First-principles data

With RPBE, we obtain for a regular Si-Si bond near the interface of SiO2 on Si(001) (model 2) (1.9 Å into the Si from interface 1, total charge 0, reaction: Si-Si + NH3 → Si-NH2 + H-Si) (remark: one path at one site in one model; an end point may not be fully relaxed; more than one step, with one saddle converged; not checked against measurements) a transition-state energy relative to the isolated neutral site and gas-phase NH$_{3}$ of 2.68 eV.